Calculated properties

When the Cl(P) defect in rock salt indium phosphide in Fm-3m, no. 225 (1 in 16) is calculated with hybrid DFT (HSE06), the substitution energy is -2.3 eV.
We ran r2SCAN+SOC on the (10-10) surface of Be2Ru in P63/mmc (3.7 Å film) and found that its density of states within about 0.2 eV of the Fermi level is 0.607 states/eV per atom.
When the (001) facet of orthorhombic Sc2ZnN in Cmcm, no. 63 (6.6 Å film) is calculated with optB88-vdW, the work function is 2.9 eV.
We ran PET-OMat-S (machine-learned potential) on the V(Sr)^{×} defect in trigonal SrAu2AgZn2 in P-3m1, no. 164 (36-atom cell, from the pure elements) and found that its formation energy is 3.0 eV.